compound, symmetry, system, method, result, measured
SrLa2NiS2, "P-3m1, trigonal", -, r2SCAN, density 5.12 g cm⁻³; atomisation energy per atom 4.99 eV atom⁻¹; electronic density of states at the Fermi level N(E_F) 0.187 per eV per atom, -
Ag16Cd7RuSi8Te8Se24, "Cm, monoclinic", -, r²SCAN+rVV10, density 5.67 g cm⁻³; energy relative to competing phases 100 meV per atom; atomisation energy per atom 3.27 eV atom⁻¹; electronic density of states at the Fermi level N(E_F) 0.00 per eV per atom, -
Gd3Sc2Al3O12, Ia-3d, -, r²SCAN+rVV10, density 5.82 g cm⁻³; energy relative to competing phases 2 meV per atom; atomisation energy per atom 7.05 eV atom⁻¹, density = 5.822 g/cm³ (single crystal)
Li3Mo6Te8, "P1, triclinic", spin-restricted, r²SCAN+rVV10, density 6.80 g cm⁻³; atomisation energy per atom 4.08 eV atom⁻¹; electronic density of states at the Fermi level N(E_F) 0.341 per eV per atom, -
TiVO4, "I-4, tetragonal", -, r²SCAN+U, density 4.42 g cm⁻³; energy relative to competing phases 19 meV per atom, -
MgVO3, "Cmcm, orthorhombic", -, r²SCAN+U, density 2.95 g cm⁻³; energy relative to competing phases -1 meV per atom, -
CsSc4FePtTe2, P4/mmm, -, r2SCAN, density 5.55 g cm⁻³; energy relative to competing phases 80 meV per atom; atomisation energy per atom 4.48 eV atom⁻¹; electronic density of states at the Fermi level N(E_F) 0.34 per eV per atom, -
Nb3WC4, "R-3m, rhombohedral", -, r²SCAN+rVV10, density 9.67 g cm⁻³; atomisation energy per atom 7.89 eV atom⁻¹; electronic density of states at the Fermi level N(E_F) 0.345 per eV per atom, -
Sc2CoRhGe2, P21/m, -, r2SCAN, density 6.88 g cm⁻³; energy relative to competing phases 6 meV per atom; atomisation energy per atom 5.19 eV atom⁻¹; electronic density of states at the Fermi level N(E_F) 0.37 per eV per atom, -
Cd3ZnTe2Se2, "Pmn2_1, orthorhombic", -, r²SCAN+rVV10, density 5.70 g cm⁻³; energy relative to competing phases 31 meV per atom; atomisation energy per atom 2.63 eV atom⁻¹, -
ThGa3, "P6_3/mmc, hexagonal", -, r2SCAN, density 8.91 g cm⁻³; energy relative to competing phases -2 meV per atom; atomisation energy per atom 4.18 eV atom⁻¹; electronic density of states at the Fermi level N(E_F) 0.47 per eV per atom, -
KHf20Ta6C24Se4, P2/m, -, r2SCAN, density 11.68 g cm⁻³; energy relative to competing phases 52 meV per atom; atomisation energy per atom 7.75 eV atom⁻¹; electronic density of states at the Fermi level N(E_F) 0.16 per eV per atom, -
SrMg2As2, "P-3m1, trigonal", -, r²SCAN+rVV10, density 3.83 g cm⁻³; energy relative to competing phases -130 meV per atom; atomisation energy per atom 3.50 eV atom⁻¹, -
Mo15As11, Cm, -, r2SCAN, density 8.35 g cm⁻³; energy relative to competing phases 86 meV per atom; atomisation energy per atom 4.67 eV atom⁻¹; electronic density of states at the Fermi level N(E_F) 0.51 per eV per atom, -
Li2UMo2O10, "P-1, triclinic", -, r2SCAN, density 4.40 g cm⁻³; energy relative to competing phases -2 meV per atom; atomisation energy per atom 5.73 eV atom⁻¹, -
Sr3Sc2O5Te, "P4/mmm, tetragonal", -, r2SCAN, density 4.88 g cm⁻³; energy relative to competing phases 14 meV per atom; atomisation energy per atom 5.94 eV atom⁻¹, -
Ti2GeSi3, "Pmmn, orthorhombic", -, r2SCAN, density 4.77 g cm⁻³; energy relative to competing phases 38 meV per atom; atomisation energy per atom 5.04 eV atom⁻¹; electronic density of states at the Fermi level N(E_F) 0.22 per eV per atom, -
Ru4Si7, "R3, rhombohedral", -, r2SCAN, density 6.24 g cm⁻³; energy relative to competing phases 303 meV per atom; atomisation energy per atom 5.55 eV atom⁻¹; electronic density of states at the Fermi level N(E_F) 0.35 per eV per atom, -
CdBe4Te5, "P-4m2, tetragonal", -, r²SCAN+rVV10, density 5.31 g cm⁻³; energy relative to competing phases 35 meV per atom; atomisation energy per atom 3.38 eV atom⁻¹, -
MgGeO3, R3c, -, r2SCAN, density 5.09 g cm⁻³; energy relative to competing phases 79 meV per atom; atomisation energy per atom 5.09 eV atom⁻¹, "MgGeO3 (ilmenite, R-3): density = 4.97 g/cm³"
CaIrO3, "R-3, rhombohedral", -, r2SCAN, density 7.37 g cm⁻³; energy relative to competing phases 110 meV per atom; atomisation energy per atom 5.34 eV atom⁻¹; electronic density of states at the Fermi level N(E_F) 0.08 per eV per atom, -
Ti4V2Ga2Ge4C3, "C2/c, monoclinic", -, r2SCAN, density 6.04 g cm⁻³; energy relative to competing phases 53 meV per atom; atomisation energy per atom 5.40 eV atom⁻¹; electronic density of states at the Fermi level N(E_F) 0.30 per eV per atom, -
Pt2Ga3, "P-3m1, trigonal", -, r²SCAN+rVV10, density 12.30 g cm⁻³; energy relative to competing phases 17 meV per atom; atomisation energy per atom 4.90 eV atom⁻¹; electronic density of states at the Fermi level N(E_F) 0.24 per eV per atom, -
EuGa18B5ON23, "P1, triclinic", -, r2SCAN, density 5.87 g cm⁻³; energy relative to competing phases 235 meV per atom; atomisation energy per atom 4.78 eV atom⁻¹, -